Computed values

diamond(100) slab with Cl surface coverage of 7.9 atoms per square nanometre, built from the bare (2×1) surface with symmetric dimers, 1.01 nm² cell / r2SCAN+rVV10 (remark: r2SCAN+rVV10's magnetism here may be an artefact) / ⟨q_Bader⟩, added Cl, CN_C = 1: -0.21 e / ⟨d(Cl–C)⟩ for added Cl bonded to 1 C: 1.752 Å
initially bare 4H-SiC(112̄0) slab + 29.8 H nm⁻², 1.07 nm² cell / r2SCAN+rVV10 (remark: a rebuilt layer, which a real surface needn't reach) / ⟨q_Bader⟩, added H, CN_Si = 1: -0.70 e / ⟨d(H–Si)⟩ for added H bonded to 1 Si: 1.490 Å
α-quartz SiO2(10-10) with 7.6 vicinal silanols per nm², after replacing 5.3 OH per nm² by F, 1.31 nm² cell / r2SCAN+rVV10 / ⟨q_Bader⟩, added F, CN_Si = 1: -0.86 e / ⟨d(F–Si)⟩ for added F bonded to 1 Si: 1.572 Å
F-covered Rh(111) at a coverage of 16.1 F atoms/nm², starting from the clean surface, 0.75 nm² cell / r2SCAN+rVV10 (remark: a rebuilt layer, which a real surface needn't reach; r2SCAN+rVV10's magnetism here may be an artefact) / ⟨q_Bader⟩, added F, CN_Rh = 2: -0.57 e / ⟨d(F–Rh)⟩ for added F bonded to 2 Rh: 2.037 Å
InP(110) + 10.9 H/nm² (adsorbed on the bare surface), 1.47 nm² cell / r2SCAN+rVV10 (remark: a rebuilt layer, which a real surface needn't reach) / ⟨q_Bader⟩, added H, CN_P = 1: -0.49 e / ⟨d(H–P)⟩ for added H bonded to 1 P: 1.415 Å
fluorinated (111) facet of bixbyite-structured Y₂O₃ carrying 3.1 bridging fluorine atoms per square nanometer, after taking up 2.1 HF per square nanometer, 1.94 nm² cell / r2SCAN+rVV10 / avg. Bader charge of added F (bonded to 4 Y, ≥1 of them > 0.6 Å above it): -0.84 e / average distance between added F and its bonded Y neighbors (4 in all, at least one more than 0.6 Å above it): 2.357 Å
initially bare Au(100), after adsorbing 23.8 H per nm², 1.34 nm² cell / r2SCAN+rVV10 (remark: a rebuilt layer, which a real surface needn't reach) / ⟨q_Bader⟩, added H, CN_Au = 2: -0.05 e / ⟨d(H–Au)⟩ for added H bonded to 2 Au: 1.756 Å